Simulation summary

HSE06+D3 gives Ru5Os3PdPt in R-3m, no. 166 a ΔH_f of -0.01 eV/atom.
DFT-r2SCAN predicts that KPdSn3 in I4mm has a ΔH_f of -0.34 eV/atom.
DFT-PBEsol predicts that Zr2CuZn2Al in C2/m, no. 12 has a ΔH_f of -0.36 eV/atom.
r2SCAN+rVV10 predicts that Hf2TiGeO8 in I-4, no. 82 has a ΔH_f of -3.28 eV/atom.
DFT-HSE06 predicts that Zr2GeSeS4 in R3m, no. 160 has a ΔH_f of -1.35 eV/atom.
r2SCANh gives Mg11InSe4S8 in P1, no. 1 a ΔH_f of -1.50 eV/atom.
r2SCAN+rVV10 gives ZnSnP2 in P-4m2 a ΔH_f of -0.26 eV/atom. In the lab, ZnSnP2 (I-42d) shows a formation enthalpy of -86.6 kJ/mol.
DFT-r2SCAN gives Hf5N4Te3 in P-6m2, no. 187 a ΔH_f of -1.48 eV/atom.
DFT-r2SCAN predicts that Co4TlAs12 in Im-3, no. 204 has a ΔH_f of -0.20 eV/atom.
DFT-r2SCAN gives Na2Y14RhO14I14Br5 in P-1 a ΔH_f of -2.67 eV/atom.
DFT-r2SCAN gives Ag7Ga6Te13 in C2, no. 5 a ΔH_f of -0.30 eV/atom.
DFT-r2SCAN predicts that KSrSc4Au6Ge6 in P3 has a ΔH_f of -0.62 eV/atom.
DFT-r2SCAN gives Tl8HfMo6O24 in C2/m, no. 12 a ΔH_f of -1.94 eV/atom.
DFT-r2SCAN predicts that Li5B6C6 in P-31m, no. 162 has a ΔH_f of -0.35 eV/atom.
DFT-r2SCAN gives Y10HfN12 in Cm, no. 8 a ΔH_f of -1.83 eV/atom.
DFT-r2SCAN predicts that Ti3P-type Nb3Si has a ΔH_f of -0.48 eV/atom.